First-principles data

Task: estimate the r²SCAN result for zircon-type LuVO4 (space group I41/amd).
Answer: elongation of the equilibrium shape 1.63, flatness of the equilibrium shape 1, share of the equilibrium shape on its main form of face 62 %, mean surface energy of the equilibrium shape 0.82 J/m², formation energy of a 5 nm particle -3.158 eV per atom and sphericity of the equilibrium shape 0.85